DFT results

the study of adsorption in BEEF-vdW (on RPBE's structures) gives the (001) facet of Pt$_{2}$GaGe (space group P2$_{1}$/m, No. 11) (slab: large) a spread of the adsorption energy of O over BEEF-vdW's ensemble of 0.15 eV, a spread of the adsorption energy of CO over BEEF-vdW's ensemble of 0.39 eV and a spread of the adsorption energy of O less that of CO over BEEF-vdW's ensemble of 0.49 eV. the study of adsorption in BEEF-vdW (on RPBE's structures) gives the (0001) facet of Sc$_{5}$Hf$_{2}$Cd$_{2}$B$_{12}$ (space group P$\bar{3}$m1, No. 164) (slab: large) a spread of the adsorption energy of O over BEEF-vdW's ensemble of 0.28 eV. the study of adsorption in BEEF-vdW (on RPBE's structures) gives the (001) facet of Fe$_{3}$Pt$_{5}$Al (space group C2, No. 5) (slab: large) a spread of the adsorption energy of O over BEEF-vdW's ensemble of 0.20 eV. the study of adsorption in BEEF-vdW (on RPBE's structures) predicts that the (110) facet of Fe$_{3}$Pd (space group Fm$\bar{3}$m, No. 225) has a spread of the adsorption energy of O over BEEF-vdW's ensemble of 0.22 eV, a spread of the adsorption energy of N over BEEF-vdW's ensemble of 0.30 eV and a spread of the adsorption energy of N less that of O over BEEF-vdW's ensemble of 0.23 eV. the study of adsorption in BEEF-vdW (on RPBE's structures) gives the (001) facet of Hf$_{3}$Si$_{2}$S (space group Pmmn, No. 59) (slab: large) a spread of the adsorption energy of O over BEEF-vdW's ensemble of 0.31 eV. the study of adsorption in BEEF-vdW (on RPBE's structures) predicts that the (111) facet of MgPtSn (space group F$\bar{4}$3m, No. 216) (slab: large) has a spread of the adsorption energy of O over BEEF-vdW's ensemble of 0.75 eV, a spread of the adsorption energy of CO over BEEF-vdW's ensemble of 0.19 eV and a spread of the adsorption energy of O less that of CO over BEEF-vdW's ensemble of 0.92 eV.